With hybrid DFT (HSE06), we obtain for the Sb_Pb defect in Sr₂PbSnO₆ (P2₁/c) (1 out of 4) (remark: doubtful: it includes the strain energy of another functional's geometry) an energy of substitution of -2.0 eV. Calculations on Mg₃Te₂Se (Immm) with hybrid DFT (HSE06) yield a computed electronic band gap of 1.1 eV. Calculations on the Ti_Sc defect in ScS (P6₃/mmc) (1 out of 18) with DFT-PBEsol yield a density of states within about 0.4 eV of the Fermi energy of 0.607 states/eV per atom, a spin polarisation near the Fermi level of 0.29 %, a total magnetic moment per cell of 0.632 μ_B and a maximum spin magnetic moment on a single atom of 0.420 μ_B. With DFT-PBEsol, we obtain for Rh₄MnNiSe₁₂ (P1̄) a ΔH_f of -0.4 eV atom⁻¹. With HISS, we obtain for a sheet of W₂Mo₃S₉Se (remark: doubtful) an E_vac − E_VBM of 6.3 eV. Calculations on the (100) facet of ordered BaSe₀.₈Te₀.₂ (Immm) (9.4 Å thick) with DFT (r2SCAN) yield a computed direct gap E_g,dir of 2.190 eV. With hybrid DFT (HSE06), we obtain for the (100) facet of TlInF₃ (I4/mmm) (6.5 Å thick) a computed direct gap E_g,dir of 3.185 eV. Calculations on a neutral Pt vacancy in IrPt3Sb8 (R-3) (24-atom cell, from the pure elements) with PET-OMAD-S (machine-learned potential) yield a defect formation enthalpy ΔH_f of 3.2 eV. Calculations on the neutral Y_Zn defect (site 4 of 4) in YSc₃Zn₈ (P3m1) (pure-element reservoirs, 36-atom supercell) with DFT (r2SCAN) yield a defect formation enthalpy ΔH_f of 1.7 eV. With DFT (r2SCAN), we obtain for TiCu9In2 (C2/m) a density of states within about 0.4 eV of the Fermi energy of 0.505 states/eV per atom. Calculations on Pb₄ZnSnHg₂Te₈ (C2/m) with DFT (r2SCAN) yield an average distance between Sn and its 6 nearest neighbours of 3.118 Å and an average distance between Zn and its 6 nearest neighbours of 2.995 Å. Calculations on the Cd_Ga defect in BaCaZn₂Ga₂ (P3̄m1) (1 out of 8) with DFT (r2SCAN) yield a density of states within about 0.4 eV of the Fermi energy of 0.470 states/eV per atom. Calculations on a neutral Pd vacancy (site 1 of 5) in CrPd14Ag (P4/mmm) (32-atom cell) with DFT (r2SCAN) (remark: doubtful) yield a total magnetic moment per cell of 1.513 μ_B. Calculations on the neutral V_In defect in MgIn₂Ga₉ (P4/mmm) (pure-element reservoirs, 24-atom supercell) with DFT (r2SCAN) (remark: doubtful: it relaxed to a cell whose proportions differ from the given one's by over 8%) yield a defect formation enthalpy ΔH_f of 0.5 eV. Calculations on Pb₃CdTe₄ (Cmmm) with DFT-PBEsol yield a modulus of rigidity (Hill average) of 21.67 GPa, a Young's modulus (Voigt–Reuss–Hill average) of 56.40 GPa, a ν_VRH of 0.301, a polycrystalline longitudinal elastic wave velocity v_l of 3.050 km s⁻¹, a S-wave velocity of the polycrystalline material of 1.627 km s⁻¹ and a θ_D from the mean sound velocity of 171.3 K. With r2SCAN+rVV10, we obtain for the P_O defect (5-fold site) in Ca₂ZrO₄ (Pbam) (1 out of 16) (remark: doubtful: it includes the strain energy of another functional's geometry) an energy of substitution of 8.1 eV. Calculations on the (112̄0) facet of VMo₂CrN₄ (P6̄m2) (4.1 Å thick) with mBEEF yield an E_vac − E_F of 4.1 eV. With DFT (r2SCAN), we obtain for Cu substituting for Ti in Ti3Sn (Pm-3m) (1 in 24) a density of states within about 0.4 eV of the Fermi energy of 1.301 states/eV per atom. Calculations on the C_N defect in Ti₄SiN₂ (Cmcm) (1 out of 12) with HSE12s yield a density of states within about 0.4 eV of the Fermi energy of 0.372 states/eV per atom. Calculations on BaCaSr₂Cd₄ (Pm) with PET-OMat-S (machine-learned potential) (remark: doubtful: it relaxed to a cell whose proportions differ from the given one's by over 8%) yield a mean atomic volume of 37 Å³ per atom. Calculations on the (101̄0) facet of BaV₂CoO₈ (P3̄) (13.4 Å thick) with DFT (r2SCAN) yield a mean nearest-neighbour (NN) spacing of 1.799 Å, a distance between the top and bottom atomic planes of the slab of 12.45 Å and a smallest interatomic separation of 1.619 Å. Calculations on the Y_Sn defect in kesterite-type Cu₂ZnSnS₄ (1 out of 4) with hybrid DFT (HSE06) (remark: doubtful: it includes the strain energy of another functional's geometry) yield an energy of substitution of -2.5 eV. Calculations on SnGe₇S₂Se₄Te₂ (I4mm) with rMS-RPBEl (remark: doubtful: it includes the strain energy of another functional's geometry) yield a ΔH_f of -0.1 eV atom⁻¹. Calculations on the (100) surface of Cs2RuO2Cl4 (I4/mmm) (14.5 Å film) with rev-vdW-DF2 yield an E_vac − E_VBM of 6.3 eV. Calculations on Fe₄Ir₄Mn₄Al₃Ga (P4̄3m) with DFT (LDA) (remark: doubtful) yield a mean atomic volume of 12 Å³ per atom. Calculations on the Ag_Cu defect in chalcopyrite CuGaTe₂ (1 out of 10) with DFT (r2SCAN) yield a computed maximum gap around the Fermi energy of 0.704 eV and a computed energy gap between occupied and unoccupied states of 0.704 eV. In experiments on undoped CuGaTe2 (chalcopyrite, I-42d), the band gap is 1.23 eV. Calculations on the Sc_Y defect in SrYCuS₃ (Cmcm) (1 out of 6) with DFT (LDA) (remark: doubtful: it includes the strain energy of another functional's geometry) yield an energy of substitution of 0.5 eV. With vdW-DF-cx, we obtain for the (001) facet of SrNi₄P₂ (P4₂/mnm) (5.2 Å thick) (remark: doubtful) a density of states within about 0.2 eV of the Fermi energy of 0.778 states/eV per atom. Calculations on the neutral V_In defect in a sheet of InCrS₃ (pure-element reservoirs, 20-atom supercell) with DFT-PBEsol (remark: doubtful: this method may have relaxed the cell to another structure than the given one) yield a defect formation enthalpy ΔH_f of 2.8 eV. Calculations on V3Al2C (P4132) with DFT (r2SCAN) yield a ΔH_f of -0.5 eV atom⁻¹. Calculations on MgCd3HgSeTe4 (Cm) with DFT (r2SCAN) yield an electron band mass of 0.10 m_0. Calculations on the neutral Ag_Ca defect in CaYAgCu (F4̄3m) (pure-element reservoirs, 32-atom supercell) with DFT (LDA) (remark: doubtful: it includes the strain energy of another functional's geometry) yield a defect formation enthalpy ΔH_f of 1.2 eV.